Computed values

Crystal  Space group  Case  experiment  Method  Remark  Result
antiperovskite Mn3GaC  -  spins ferromagnetic  Mn3GaC (cubic perovskite, Pm-3m): saturation moment per atom 0.852 μB (ferromagnetic cubic phase)  DFT-r2SCAN  -  net magnetization 1.59 μ_B/atom
GeSiC2  P6_3mc  -  -  HSE03  -  calculated minimum vertical band gap 3.990 eV
GeYSbSe4  I-4m2  -  -  DFT (LDA)  -  calculated band gap E_g 0.00 eV
Mg7Ta  Fm-3m  -  -  r2SCAN+rVV10  doubtful: it includes the strain energy of another functional's geometry  heat of formation 0.19 eV/atom
TiNb3Ir8  P-4m2  -  -  optB88-vdW  -  DOS near E_F (about ±0.4 eV) 1.248 states/eV per atom
NaMgF3  Pnma  +1.5% uniaxial strain along [100]  -  PBE+D3  -  energy relative to the unstrained structure 0.918 meV per atom; uniaxial tensile stress (negative in compression) 1.581 GPa
AlIn4GaTe3Se3  -  isolated sheet, +1.5% biaxial strain in its plane  -  HSE06@PBE  doubtful  CBM depth below vacuum 3.90 eV
LiGa  Fd-3m  -  -  DFT-PBE  doubtful  DOS near E_F (about ±0.2 eV) 0.128 states/eV per atom
LaLuO3  P3m1  -1.2% biaxial strain in the (0001) plane  -  MACE-MPA-0 (machine-learned potential)  -  average volume per atom 14.5 Å3/atom
Hf3N2S3  P-62m  -  -  DFT-PBE  -  DOS near E_F (about ±0.2 eV) 0.179 states/eV per atom
Ni2GeSi  Pmn2_1  -0.75% uniaxial strain along [001]  -  PET-MAD-S 1.6 (machine-learned potential)  -  average volume per atom 12.6 Å3/atom
NiMn2SnO6  R3  -  -  WC  -  maximum site-projected spin moment 3.812 μB